Y-doped, O-deficient tetragonal HfO2 (P42/nmc) with Y on 6.25% of cation sites and compensating vacancies on 1.56% of O sites (clamped to the polar phase's (111) plane at +3% biaxial strain, in its own lowest orientation, one quasi-random Hf30Y2O63 cell) was studied in r2SCAN+rVV10 (remark: the tetragonal cell is distorted, and is tetragonal only on average), where its mean atomic charge of Y from Bader analysis equals 2.26 e, its mean atomic charge of Hf from Bader analysis equals 2.73 e and its mean atomic charge of O from Bader analysis equals -1.37 e.